Crystal  Space group  Case  Method  Tensile surface stress τ averaged over in-plane directions [N/m]
Ta4Fe4Si7  #139  (101)-oriented surface, outermost layer a half-occupied layer of Ta2Si2, subsurface 2 Fe  r2SCAN meta-GGA  3.0
Tm2Al3Si2  C2/m  (010) surface, ending in Tm2Al3Si2 over Tm2Al3Si2  r2SCAN meta-GGA  2.3